Simulation summary

C11b MoSi2(110) / about 10 Å of melt-quenched TiN / C11b MoSi2(110) junction, the lowest in energy of 3 small samples, listed from the bottom up, close-packed rows parallel; RPBE (remark: the same calculation in r2SCAN missed its lab check; a learned potential made the glass); rigid work of separation at the weakest rigid cut: 2.22 J m⁻²; work of separation with relaxation, at the weakest rigid cut: 1.02 J m⁻²; rigid work of separation (between the lower MoSi2 and the TiN): 2.93 J/m²; rigid work of separation (between the TiN and the upper MoSi2): 2.22 J/m²
second intermediate in the aqueous cleavage of the Si-O bond of SiF3-OB(OH)2 (a cluster model of borosilicate glass) by HF with H3O⁺, 3 further explicit waters, etchant at 1 mol/L, its parts already together, associative path; at this point: adduct; B3LYP-D4/C-PCM; Si–O_LG distance (LG: leaving group): 1.949 Å